ordered Mg0.8Zn0.2Se (R3m); PET-OMat-S (machine-learned potential); shear modulus (Hill average): 16.68 GPa; Young's modulus (Hill average): 44.64 GPa; elastic constant C11: 72.70 GPa; elastic constant C12: 34.37 GPa; elastic constant C13: 29.82 GPa; elastic constant C33: 79.63 GPa
BiK8Na4P2Sb (Imm2); MACE-MPA-0 (machine-learned potential); shear modulus (Hill average): 8.72 GPa; Young's modulus (Hill average): 21.74 GPa; highest zone-centre vibration of the computed cell: 168.7 cm⁻¹; energy of mixing from K4Na2PSb and K4Na2PBi in the P-6m2 structure: 0.291 meV/atom; Poisson's ratio (Hill average): 0.246; longitudinal speed of sound in a polycrystal: 3.304 km/s
AlCaGaIr (R3m); MACE-MPA-0 (machine-learned potential); shear modulus (Hill average): 34.47 GPa; Young's modulus (Hill average): 88.22 GPa; elastic constant C11: 153.6 GPa; elastic constant C12: 76.11 GPa; elastic constant C13: 20.14 GPa; elastic constant C33: 97.14 GPa
As2Ga3N (Cmc21); PBEsol; shear modulus (Hill average): 54.98 GPa; Young's modulus (Hill average): 138.3 GPa; energy of mixing from GaN and GaAs in the P63mc structure: 109.3 meV/atom; Poisson's ratio (Hill average): 0.258; Vickers hardness (empirical estimate): 8.302 GPa; longitudinal speed of sound in a polycrystal: 5.428 km/s
BaSrPdGa (R3m); MACE-MPA-0 (machine-learned potential); shear modulus (Hill average): 7.29 GPa; Young's modulus (Hill average): 18.97 GPa; elastic constant C11: 37.42 GPa; elastic constant C12: 19.56 GPa; elastic constant C13: 6.12 GPa; elastic constant C33: 19.17 GPa
Cs2RbCr3Se6 (Cm); PET-OMat-S (machine-learned potential); shear modulus (Hill average): 24.22 GPa; Young's modulus (Hill average): 60.87 GPa; highest zone-centre vibration of the computed cell: 243.2 cm⁻¹; energy of mixing from RbCrSe2 and CsCrSe2 in the R3m structure: 2.818 meV/atom; Poisson's ratio (Hill average): 0.257; longitudinal speed of sound in a polycrystal: 3.791 km/s
BeSiP2 (I-42d); PBEsol+D3(BJ)-ATM; shear modulus (Hill average): 71.99 GPa; Young's modulus (Hill average): 175.1 GPa; elastic constant C11: 172.9 GPa; elastic constant C12: 66.23 GPa; elastic constant C13: 67.85 GPa; elastic constant C33: 176.7 GPa
Ca2CuF8 (C2/m); PBEsol; shear modulus (Hill average): 18.89 GPa; Young's modulus (Hill average): 51.88 GPa; largest spin moment on one atom: 0.501 μB; Poisson's ratio (Hill average): 0.373; longitudinal speed of sound in a polycrystal: 5.182 km/s; transverse speed of sound in a polycrystal: 2.331 km/s
C3STi4 (P63/mmc); GFN1-xTB (tight binding); shear modulus (Hill average): 100.2 GPa; Young's modulus (Hill average): 258.0 GPa; elastic constant C11: 346.5 GPa; elastic constant C12: 128.1 GPa; elastic constant C13: 137.8 GPa; elastic constant C33: 316.9 GPa
O6Os2Sr (P-31m); SevenNet-l3i5 (machine-learned potential); shear modulus (Hill average): 29.06 GPa; Young's modulus (Hill average): 77.95 GPa; elastic constant C11: 175.1 GPa; elastic constant C12: 109.6 GPa; elastic constant C13: 46.47 GPa; elastic constant C33: 79.52 GPa
AlS3Si (P-31m); SevenNet-l3i5 (machine-learned potential); shear modulus (Hill average): 38.82 GPa; Young's modulus (Hill average): 96.16 GPa; elastic constant C11: 151.1 GPa; elastic constant C12: 51.83 GPa; elastic constant C13: 24.67 GPa; elastic constant C33: 81.70 GPa
CaPdP (Pmc21); MACE-MPA-0 (machine-learned potential); shear modulus (Hill average): 32.00 GPa; Young's modulus (Hill average): 83.83 GPa; Poisson's ratio (Hill average): 0.310; longitudinal speed of sound in a polycrystal: 4.869 km/s; transverse speed of sound in a polycrystal: 2.556 km/s; elastic Debye temperature: 313.2 K
FeSn2Y6 (P-62m); PET-OMat-S (machine-learned potential); shear modulus (Hill average): 24.52 GPa; Young's modulus (Hill average): 63.42 GPa; elastic constant C11: 82.93 GPa; elastic constant C12: 28.39 GPa; elastic constant C13: 43.33 GPa; elastic constant C33: 64.57 GPa
C3Mo2V2 (C2/m); PET-MAD-S 1.6 (machine-learned potential); shear modulus (Hill average): 146.9 GPa; Young's modulus (Hill average): 365.6 GPa; Poisson's ratio (Hill average): 0.244; longitudinal speed of sound in a polycrystal: 7.685 km/s; transverse speed of sound in a polycrystal: 4.471 km/s; elastic Debye temperature: 671.3 K
Hf2In (P21/m); MACE-MPA-0 (machine-learned potential); shear modulus (Hill average): 50.35 GPa; Young's modulus (Hill average): 131.2 GPa; Poisson's ratio (Hill average): 0.303; longitudinal speed of sound in a polycrystal: 3.860 km/s; transverse speed of sound in a polycrystal: 2.051 km/s; elastic Debye temperature: 244.2 K
Ag4Sn (I4/m); PET-OMat-S (machine-learned potential); shear modulus (Hill average): 15.15 GPa; Young's modulus (Hill average): 42.70 GPa; elastic constant C11: 93.89 GPa; elastic constant C12: 64.02 GPa; elastic constant C13: 75.23 GPa; elastic constant C33: 85.70 GPa
AgRh2Sc3 (P4/mmm); PBEsol; shear modulus (Hill average): 41.41 GPa; Young's modulus (Hill average): 111.5 GPa; elastic constant C11: 176.1 GPa; elastic constant C12: 104.3 GPa; elastic constant C13: 96.74 GPa; elastic constant C33: 148.8 GPa
Bi3Li4SbSr4 (I4mm); PET-MAD-S 1.6 (machine-learned potential); shear modulus (Hill average): 25.84 GPa; Young's modulus (Hill average): 60.12 GPa; highest zone-centre vibration of the computed cell: 337.6 cm⁻¹; energy of mixing from LiSrBi and LiSrSb in the P4/nmm structure: 0.865 meV/atom; Poisson's ratio (Hill average): 0.163; longitudinal speed of sound in a polycrystal: 3.450 km/s
VPd2Ag (P4/mmm); MACE-MPA-0 (machine-learned potential); shear modulus (Hill average): 46.74 GPa; Young's modulus (Hill average): 125.0 GPa; elastic constant C11: 222.0 GPa; elastic constant C12: 58.79 GPa; elastic constant C13: 101.1 GPa; elastic constant C33: 183.6 GPa
Br5CsMgRb2 (Immm); PBEsol; shear modulus (Hill average): 7.57 GPa; Young's modulus (Hill average): 19.69 GPa; Poisson's ratio (Hill average): 0.300; longitudinal speed of sound in a polycrystal: 2.668 km/s; transverse speed of sound in a polycrystal: 1.426 km/s
Ti3RhCo8 (P2/m); r²SCAN (remark: doubtful); shear modulus (Hill average): 50.50 GPa; Young's modulus (Hill average): 139.7 GPa; largest spin moment on one atom: 1.571 μB; Poisson's ratio (Hill average): 0.383; longitudinal speed of sound in a polycrystal: 5.647 km/s; transverse speed of sound in a polycrystal: 2.462 km/s
AuPdZr4 (P4/mmm); PET-MAD-S 1.6 (machine-learned potential); shear modulus (Hill average): 32.73 GPa; Young's modulus (Hill average): 88.79 GPa; elastic constant C11: 146.5 GPa; elastic constant C12: 89.38 GPa; elastic constant C13: 95.45 GPa; elastic constant C33: 101.2 GPa
Ni3Pt (P63/mmc); EAM (force field); shear modulus (Hill average): 63.51 GPa; Young's modulus (Hill average): 172.5 GPa; elastic constant C11: 303.6 GPa; elastic constant C12: 185.6 GPa; elastic constant C13: 135.0 GPa; elastic constant C33: 311.2 GPa
CGeSi4Sn2 (Pm); PET-OMat-S (machine-learned potential); shear modulus (Hill average): 38.91 GPa; Young's modulus (Hill average): 99.27 GPa; highest zone-centre vibration of the computed cell: 632.8 cm⁻¹; energy of mixing from Sn2Ge5C and Sn2Si5C in the Pm structure: -5.719 meV/atom; Poisson's ratio (Hill average): 0.276; Vickers hardness (empirical estimate): 5.876 GPa
OSe7Zr5 (R3m); MACE-MPA-0 (machine-learned potential); shear modulus (Hill average): 32.40 GPa; Young's modulus (Hill average): 81.47 GPa; highest zone-centre vibration of the computed cell: 348.9 cm⁻¹; energy of mixing from Zr5O8 and Zr5Se8 in the R-3m structure: 9.276 meV/atom; Poisson's ratio (Hill average): 0.257; longitudinal speed of sound in a polycrystal: 4.227 km/s
BiNbZr6 (Amm2); PET-OMat-S (machine-learned potential); shear modulus (Hill average): 19.26 GPa; Young's modulus (Hill average): 53.92 GPa; highest zone-centre vibration of the computed cell: 188.2 cm⁻¹; Poisson's ratio (Hill average): 0.400; longitudinal speed of sound in a polycrystal: 3.847 km/s; transverse speed of sound in a polycrystal: 1.572 km/s
Ag2Ga2SeTe3 (Fmm2); PET-MAD-S 1.6 (machine-learned potential); shear modulus (Hill average): 17.05 GPa; Young's modulus (Hill average): 45.68 GPa; highest zone-centre vibration of the computed cell: 226.9 cm⁻¹; energy of mixing from AgGaTe2 and AgGaSe2 in the P-4m2 structure: 7.915 meV/atom; Poisson's ratio (Hill average): 0.340; longitudinal speed of sound in a polycrystal: 3.478 km/s
MgNNi (P4/mmm); PET-OMat-S (machine-learned potential); shear modulus (Hill average): 59.77 GPa; Young's modulus (Hill average): 155.7 GPa; elastic constant C11: 164.4 GPa; elastic constant C12: 77.63 GPa; elastic constant C13: 72.53 GPa; elastic constant C33: 546.0 GPa
Y2ZrCo2 (Immm); PET-OMat-S (machine-learned potential); shear modulus (Hill average): 32.15 GPa; Young's modulus (Hill average): 85.78 GPa; Poisson's ratio (Hill average): 0.334; longitudinal speed of sound in a polycrystal: 4.539 km/s; transverse speed of sound in a polycrystal: 2.266 km/s; elastic Debye temperature: 276.5 K
Cs2Na2SeTe (P4mm); PBEsol; shear modulus (Hill average): 8.81 GPa; Young's modulus (Hill average): 22.72 GPa; elastic constant C11: 32.55 GPa; elastic constant C12: 6.88 GPa; elastic constant C13: 14.05 GPa; elastic constant C33: 27.02 GPa
Ag5Ni3Pt (Imm2); EAM (force field); shear modulus (Hill average): 41.70 GPa; Young's modulus (Hill average): 112.6 GPa; highest zone-centre vibration of the computed cell: 207.2 cm⁻¹; energy of mixing from Ni4Ag5 and Pt4Ag5 in the I4/mmm structure: 0.641 meV/atom; Poisson's ratio (Hill average): 0.350; longitudinal speed of sound in a polycrystal: 4.007 km/s
CaCu3Ge2O12Si2 (C2/m); MACE-MPA-0 (machine-learned potential); shear modulus (Hill average): 127.9 GPa; Young's modulus (Hill average): 320.4 GPa; highest zone-centre vibration of the computed cell: 665.4 cm⁻¹; energy of mixing from CaCu3Ge4O12 and CaCu3Si4O12 in the Im-3 structure: 4.061 meV/atom; Poisson's ratio (Hill average): 0.253; longitudinal speed of sound in a polycrystal: 8.327 km/s